Formula, System, Functional, Remark, Longitudinal force constant Φ_L(Cl–Si) for the 2 Si atoms nearest to Cl [eV/Å²], Cl–Si stretching force constant for the 3rd to 4th nearest Si atoms [eV/Å²]
c-Si, "Cl_i center, in the q = +1 charge state", DFT (PBEsol), "from a small supercell, whose images affect the defect strongly; rough, as an atom is too loosely held to be harmonic", 7.8, 2.2